[DFT-r2SCAN] BaCuSi2O6 in I41/acd: theoretical smallest direct gap = 1.97 eV
[DFT-HSE06] In₄BaSe₇ in Pmn2₁: theoretical smallest direct gap = 2.08 eV, bandgap calculated with spin–orbit coupling (SOC) = 2.03 eV
[r2SCAN+rVV10] C13H14ClNO2S2 in P21: theoretical smallest direct gap = 2.72 eV
[DFT-HSE06] SrBaS₂ in P4/mmm: theoretical smallest direct gap = 3.22 eV, bandgap calculated with spin–orbit coupling (SOC) = 3.16 eV
[DFT-HSE06] K₃TlS₂O₈ in P3̄m1: theoretical smallest direct gap = 5.42 eV, bandgap calculated with spin–orbit coupling (SOC) = 5.07 eV, theoretical minimum vertical band gap in the presence of SOC = 5.18 eV
[DFT-r2SCAN] ZrAg₂Se₂S in C2/m: theoretical smallest direct gap = 0.97 eV
[DFT-HSE06] CuCaF₅ in P2₁/c: theoretical smallest direct gap = 3.71 eV
[r2SCAN+rVV10] CaBi3O4Br3 in I4mm: theoretical smallest direct gap = 1.33 eV, bandgap calculated with spin–orbit coupling (SOC) = 0.97 eV